First-principles data

GGA-PBEsol predicts that V(O)[0] (next to 1 Ta and 1 Ti) in trigonal Ti2TaBa3O9 in P-3m1, #164 (30 atoms/cell) has a density of states within about 0.4 eV of the Fermi level of 0.307 states/eV per atom. optB86b-vdW gives a neutral S-on-Sn antisite (site 3 of 5) in CdSn5S6 in Pm (24-atom cell) a theoretical widest gap near the Fermi level of 0.444 eV and a theoretical gap between filled and empty levels of 0.444 eV. LDA predicts that the (110) surface of Cd2SSe in P4/mmm (13.8 Å film) (remark: doubtful) has a density of states within about 0.2 eV of the Fermi level of 0.143 states/eV per atom. r²SCAN gives the (11-20) surface of ScCu2GaO4 in P-3m1 (7.7 Å film) a theoretical smallest direct gap of 1.280 eV. LDA gives zinc-blende SnGe a bulk modulus of 56 GPa. HSE predicts that cubic TiZrSrBaO6 in F-43m, #216 has a theoretical band gap of 3.81 eV. MACE-MPA-0 (machine-learned potential) predicts that Ta2O5 in Pmmn (remark: doubtful) has a formation energy of -3.04 eV/atom. In experiments on Ta2O5 (phase not stated), the formation enthalpy is -2090 kJ/mol (298 K). SevenNet-l3i5 (machine-learned potential) predicts that the (0001) surface of PbTi3 in P63/mmc (4.7 Å film) has a surface energy of 0.80 J/m2. LDA predicts that LiFe6Ge4 in R-3m has a density of states within about 0.4 eV of the Fermi level of 0.799 states/eV per atom, a spin polarisation near the Fermi level of -51.45 % and a largest spin moment on one atom of 1.611 μB. GGA-PBEsol gives the (100) surface of stishovite (SiO2) in P42/mnm (4.2 Å film) an ionization potential of 8.84 eV. Measurements on SiO2 (amorphous) find an ionisation energy of 9.4 eV. GGA-PBE gives S(Ta)[0] in trigonal MoTaS3Se in P3m1, #156 (24-atom supercell, referenced to the pure elements) (remark: doubtful: it includes the strain energy of another functional's geometry) a formation energy of 4.46 eV. GGA-PBEsol predicts that ThSi2-type BaGe2 in I41/amd, #141 has a density of states within about 0.2 eV of the Fermi level of 0.372 states/eV per atom.